DFT results

* CuGd3SiS7(11-20) surface (space group No. 173), Gd termination above GdS: r2SCAN meta-GGA outer atoms move out from slab middle (Gd) -0.34 Å
* InLi4AsO6 (space group No. 5), Mg substituting for In: r²SCAN with HSE06 band edges (remark: further charges may be stable) transition level above valence band (0/-1) 1.23 eV, transition level below conduction band (0/-1) 3.66 eV
* PdScY(1 0 1) surface (space group No. 62), YPd termination above Y: r2SCAN meta-GGA tensile surface stress averaged over directions 1.5 N/m
* AlYO3 perovskite(1 1 0) surface, O termination above a half-occupied layer of O and Y, from the bulk band edges: r2SCAN meta-GGA electron affinity 0.7 eV
* RuBa3O6(1 1 0) surface (space group No. 12), a half-occupied layer of O termination above Ba: r2SCAN meta-GGA work function 3.5 eV
* BiYCl6 (space group No. 5): r²SCAN+rVV10 exfoliation energy 9.6 meV/Å², exfoliation energy 49 meV/atom, layer ionisation energy 8.08 eV
* Al2LaGe2(10-10) surface (space group No. 164), La termination above AlGe and, on the other side, AlGe termination above AlGe: r2SCAN meta-GGA mean surface energy 0.97 J/m², mean tensile surface stress averaged over directions 0.7 N/m
* β-TaLi3O4, neutral O vacancy defect, 8f position, fractional coordinates 0.17, 0.38, 0.86, oxygen-rich environment: r2SCAN meta-GGA formation energy 6.5 eV